DFT results

Q: What does optB88-vdW on rev-vdW-DF2 geometries give for an ordered monolayer of the thiol C4H10S (R-SH → RS* + ½ H2, R = butyl) on clean Ir(111) (remark: not checked against measurements; a thicker slab probably binds a little more strongly; a small difference, which magnifies errors)?
A: The reaction energy per added molecule (on going from 3.93 to 4.49 per nm², negative if favourable) is -1.6 eV and the reaction energy per added molecule (on going from 4.49 to 5.24 per nm², negative if favourable) is -1.4 eV.